Calculated properties

Calculations on substitutional hafnium in face-centered cubic platinum with RPBE (remark: the same calculation in PBEsol missed its lab check) yield a V_rel of 3.9 Å^3, a biaxial strain coefficient of the formation energy, (111) plane, tensile strain positive of -41 meV/% and a ∂E_form/∂ε for [100] uniaxial loading with free lateral relaxation, tensile strain positive of -9 meV/%.

With hybrid DFT (HSE06), we obtain for Ir on Hf's site in monoclinic HfO2 (P21/c) (in its lowest form at each charge) (remark: not checked against measurements) an Ω_rel for q = -1 with E_F at the valence-band maximum of 0.7 Å^3, a defect relaxation volume in charge state -1 at E_F = E_CBM of 0.6 Å^3, a linear strain dependence of the formation energy under in-plane biaxial tension on (001), defect charge -1, Fermi level pinned at the valence band edge of 22 meV/% and a slope of defect formation energy vs. tensile strain, uniaxial stress along [100], charge -1, Fermi level at the valence band edge of -51 meV/%.

With DFT (r2SCAN), we obtain for ruthenium substituting for gallium in wurtzite gallium mononitride (P63mc) (lowest-energy structure taken separately for each charge) (remark: not checked against measurements) an Ω_rel for q = +1 with E_F at the valence-band maximum of 3.2 Å^3, a defect relaxation volume in charge state +1 at E_F = E_CBM of 8.9 Å^3, a linear strain dependence of the formation energy under in-plane biaxial tension on (001), defect charge +1, Fermi level pinned at the valence band edge of -102 meV/% and a slope of defect formation energy vs. tensile strain, uniaxial stress along [100], charge +1, Fermi level at the valence band edge of -34 meV/%.

With hybrid DFT (HSE06), we obtain for cadmium substituting for aluminum in α-aluminum(III) oxide (R-3c) (lowest-energy structure taken separately for each charge) (remark: not checked against measurements) a V_rel (q = 0) of 11.0 Å^3.

Calculations on Ag on Si's site in α-quartz SiO2 (P3221) (in its lowest form at each charge) with HSEsol (remark: not checked against measurements) yield an Ω_rel for q = -2 with E_F at the valence-band maximum of 21.8 Å^3 and a defect relaxation volume in charge state -2 at E_F = E_CBM of -11.5 Å^3.

Calculations on a vacant gallium site complexed with hafnium substituting for gallium in β-gallium sesquioxide (C2/m) (at the global minimum of its migration energy profile) with hybrid DFT (HSE06) (remark: depends on the cell's size; not checked against measurements) yield an Ω_rel for q = -2 with E_F at the valence-band maximum of 9.3 Å^3 and a defect relaxation volume in charge state -2 at E_F = E_CBM of -5.5 Å^3.

Calculations on zirconium substituting for yttrium in cubic yttrium sesquioxide (lowest-energy structure taken separately for each charge) with DFT (r2SCAN) (remark: not checked against measurements) yield an Ω_rel for q = +1 with E_F at the valence-band maximum of -7.1 Å^3, a defect relaxation volume in charge state +1 at E_F = E_CBM of -2.8 Å^3, a biaxial strain coefficient of the defect formation energy ((001) plane, tensile positive), lowest value over all orientations, charge state +1, Fermi energy at the valence-band edge of 63 meV/%, a largest (most positive) strain derivative of the formation energy among defect orientations, (001) biaxial tension, charge state +1, Fermi level at the valence band maximum of 68 meV/%, a strain derivative of the defect formation energy for uniaxial stress along [110] (tensile strain positive), charge state +1, E_F at the VBM, minimum over defect orientations of 13 meV/% and a max. dE_f/dε over orientations (uniaxial stress ∥ [110], tensile ε > 0, q = +1, E_F = E_VBM) of 38 meV/%.

Calculations on tin substituting for indium complexed with nitrogen substituting for oxygen in monoclinic indium gallium zinc oxide (InGaZnO4) (P2/m) (ordered cation distribution, stable (not metastable) configuration for each charge state) with hybrid DFT (HSE06) (remark: not checked against measurements) yield a V_rel (q = 0) of -0.1 Å^3, a strain derivative of the formation energy in charge state 0 under tensile biaxial strain in the (001) plane of 49 meV/% and a strain coefficient of the formation energy for uniaxial stress along [100], tension positive, charge state q = 0 of 18 meV/%.

Calculations on zinc substituting for boron in cubic boron nitride (BN) (F-43m) (lowest-energy structure taken separately for each charge) with DFT (r2SCAN) (remark: not checked against measurements) yield an Ω_rel for q = -1 with E_F at the valence-band maximum of 10.0 Å^3, a defect relaxation volume in charge state -1 at E_F = E_CBM of 9.4 Å^3, a linear strain dependence of the formation energy under in-plane biaxial tension on (001), defect charge -1, Fermi level pinned at the valence band edge of -383 meV/% and a slope of defect formation energy vs. tensile strain, uniaxial stress along [110], charge -1, Fermi level at the valence band edge of -192 meV/%.

With DFT (r2SCAN), we obtain for a vacancy of O next to a vacancy of Zr in HfZrO4 (Pc) (an ordered alloy, in its lowest form at each charge) (remark: not checked against measurements) an Ω_rel for q = -2 with E_F at the valence-band maximum of 5.4 Å^3, a defect relaxation volume in charge state -2 at E_F = E_CBM of 1.2 Å^3, a linear strain dependence of the formation energy under in-plane biaxial tension on (001), defect charge -2, Fermi level pinned at the valence band edge of 16 meV/% and a slope of defect formation energy vs. tensile strain, uniaxial stress along [100], charge -2, Fermi level at the valence band edge of 32 meV/%.

With DD-r2SCAN, we obtain for interstitial Fe in 4H-SiC (P63mc) (in its lowest form at each charge) (remark: not checked against measurements) a V_rel (q = 0) of 9.7 Å^3, a strain derivative of the formation energy in charge state 0 under tensile biaxial strain in the (001) plane of -283 meV/% and a strain coefficient of the formation energy for uniaxial stress along [100], tension positive, charge state q = 0 of -113 meV/%.

With DFT (r2SCAN), we obtain for interstitial hydrogen complexed with silicon substituting for lanthanum in A-type lanthanum sesquioxide (lowest-energy structure taken separately for each charge) (remark: not checked against measurements) an Ω_rel for q = +2 with E_F at the valence-band maximum of 1.9 Å^3, a defect relaxation volume in charge state +2 at E_F = E_CBM of 2.5 Å^3, a linear strain dependence of the formation energy under in-plane biaxial tension on (001), defect charge +2, Fermi level pinned at the valence band edge of 282 meV/%, a strain derivative of the defect formation energy for uniaxial stress along [100] (tensile strain positive), charge state +2, E_F at the VBM, minimum over defect orientations of 13 meV/% and a max. dE_f/dε over orientations (uniaxial stress ∥ [100], tensile ε > 0, q = +2, E_F = E_VBM) of 75 meV/%.

Calculations on substitutional bromine in cubic elemental rhodium (Rh) (Fm-3m) with DFT (r2SCAN) yield a defect relaxation volume (216-site supercell) of 5.8 Å^3, a distance from the point-defect atom to the closest rhodium atom of 2.75 Å and a Bader charge of the Br defect atom of -0.18 e.

With DFT (r2SCAN), we obtain for interstitial carbon complexed with substitutional indium in diamond cubic elemental silicon (Fd-3m) (lowest-energy structure taken separately for each charge) a V_rel (q = 0) of 19.2 Å^3, a minimum dE_f/dε over defect orientations for biaxial tensile strain in the (001) plane, charge state 0 of -223 meV/%, a maximum dE_f/dε over defect orientations for biaxial tensile strain in the (001) plane, charge state 0 of 5 meV/%, a dE_f/dε for uniaxial stress ∥ [110] (ε > 0 in tension, q = 0, min. over orientations) of -145 meV/% and a strain sensitivity of the defect formation energy under [110] uniaxial tensile stress, signed maximum over orientations (q = 0) of 65 meV/%.

With DFT-PBEsol, we obtain for a lattice vacancy complexed with substitutional copper in hcp cobalt metal (at the global minimum of its migration energy profile) (remark: a rival form or path lies close; the same calculation in RPBE missed its lab check) a V_rel of -2.4 Å^3.

With hybrid DFT (HSE06), we obtain for interstitial hydrogen complexed with nitrogen substituting for oxygen in rutile germanium(IV) oxide (P42/mnm) (lowest-energy structure taken separately for each charge) (remark: not checked against measurements) a V_rel (q = 0) of 3.4 Å^3, a strain derivative of the formation energy in charge state 0 under tensile biaxial strain in the (001) plane of -71 meV/%, a dE_f/dε for uniaxial stress ∥ [100] (ε > 0 in tension, q = 0, min. over orientations) of -55 meV/% and a strain sensitivity of the defect formation energy under [100] uniaxial tensile stress, signed maximum over orientations (q = 0) of 16 meV/%.

With DFT-PBEsol, we obtain for interstitial Ru in Si2N2O (Cmc21) (in the lowest form on its migration path) (remark: a rival form or path lies close; not checked against measurements) an Ω_rel for q = +1 with E_F at the valence-band maximum of -3.3 Å^3 and a defect relaxation volume in charge state +1 at E_F = E_CBM of 7.1 Å^3.

With DFT (r2SCAN), we obtain for carbon substituting for silicon in orthorhombic lutetium monosilicide (LuSi) (Cmcm) (remark: another form has nearly the same energy) a defect relaxation volume (192-site supercell) of -9.9 Å^3, a distance from the point-defect atom to the closest silicon atom of 2.10 Å, a displacement of the C defect atom from its site center of 0.52 Å and a Bader charge of the C defect atom of -2.00 e.

Calculations on interstitial hydrogen complexed with gallium substituting for indium in c-diindium trioxide (lowest-energy structure taken separately for each charge) with DFT (r2SCAN) (remark: not checked against measurements) yield an Ω_rel for q = +1 with E_F at the valence-band maximum of -4.1 Å^3, a defect relaxation volume in charge state +1 at E_F = E_CBM of 1.3 Å^3, a biaxial strain coefficient of the defect formation energy ((001) plane, tensile positive), lowest value over all orientations, charge state +1, Fermi energy at the valence-band edge of 22 meV/%, a largest (most positive) strain derivative of the formation energy among defect orientations, (001) biaxial tension, charge state +1, Fermi level at the valence band maximum of 67 meV/%, a strain derivative of the defect formation energy for uniaxial stress along [110] (tensile strain positive), charge state +1, E_F at the VBM, minimum over defect orientations of -2 meV/% and a max. dE_f/dε over orientations (uniaxial stress ∥ [110], tensile ε > 0, q = +1, E_F = E_VBM) of 40 meV/%.

With DFT (r2SCAN), we obtain for a vacant oxygen site complexed with carbon substituting for oxygen in monoclinic zirconium(IV) oxide (P21/c) (lowest-energy structure taken separately for each charge) (remark: not checked against measurements) an Ω_rel for q = -2 with E_F at the valence-band maximum of 8.5 Å^3, a defect relaxation volume in charge state -2 at E_F = E_CBM of 8.3 Å^3, a linear strain dependence of the formation energy under in-plane biaxial tension on (001), defect charge -2, Fermi level pinned at the valence band edge of -139 meV/% and a slope of defect formation energy vs. tensile strain, uniaxial stress along [100], charge -2, Fermi level at the valence band edge of -134 meV/%.

With DFT (r2SCAN), we obtain for interstitial hydrogen complexed with chlorine substituting for oxygen in cubic red copper oxide (Cu2O) (Pn-3m) (lowest-energy structure taken separately for each charge) (remark: not checked against measurements) a V_rel (q = 0) of 5.1 Å^3, a minimum dE_f/dε over defect orientations for biaxial tensile strain in the (001) plane, charge state 0 of -24 meV/%, a maximum dE_f/dε over defect orientations for biaxial tensile strain in the (001) plane, charge state 0 of 3 meV/%, a dE_f/dε for uniaxial stress ∥ [110] (ε > 0 in tension, q = 0, min. over orientations) of -45 meV/% and a strain sensitivity of the defect formation energy under [110] uniaxial tensile stress, signed maximum over orientations (q = 0) of 41 meV/%.

With DD-r2SCAN, we obtain for Cu on Ga's site next to a vacancy of As in zinc-blende GaAs (F-43m) (in its lowest form at each charge) an Ω_rel for q = -1 with E_F at the valence-band maximum of -14.8 Å^3, a defect relaxation volume in charge state -1 at E_F = E_CBM of -33.0 Å^3, a biaxial strain coefficient of the defect formation energy ((001) plane, tensile positive), lowest value over all orientations, charge state -1, Fermi energy at the valence-band edge of 49 meV/%, a largest (most positive) strain derivative of the formation energy among defect orientations, (001) biaxial tension, charge state -1, Fermi level at the valence band maximum of 139 meV/%, a strain derivative of the defect formation energy for uniaxial stress along [110] (tensile strain positive), charge state -1, E_F at the VBM, minimum over defect orientations of 12 meV/% and a max. dE_f/dε over orientations (uniaxial stress ∥ [110], tensile ε > 0, q = -1, E_F = E_VBM) of 113 meV/%.

Calculations on Cu on Ge's site in diamond-cubic Ge (Fd-3m) (in its lowest form at each charge) with DD-r2SCAN (remark: the spin is unsure) yield an Ω_rel for q = -1 with E_F at the valence-band maximum of -4.3 Å^3, a defect relaxation volume in charge state -1 at E_F = E_CBM of -12.1 Å^3, a biaxial strain coefficient of the defect formation energy ((001) plane, tensile positive), lowest value over all orientations, charge state -1, Fermi energy at the valence-band edge of -96 meV/%, a largest (most positive) strain derivative of the formation energy among defect orientations, (001) biaxial tension, charge state -1, Fermi level at the valence band maximum of 87 meV/%, a strain derivative of the defect formation energy for uniaxial stress along [110] (tensile strain positive), charge state -1, E_F at the VBM, minimum over defect orientations of -47 meV/% and a max. dE_f/dε over orientations (uniaxial stress ∥ [110], tensile ε > 0, q = -1, E_F = E_VBM) of 43 meV/%.

Calculations on S migration by the interstitial mechanism in RuSi (Pm-3m) (at the highest saddle for diffusion in three dimensions, S next to 3 Si and 2 Ru) with DFT (r2SCAN) (remark: rough, from a coarse k-mesh) yield a V_rel of 25.2 Å^3.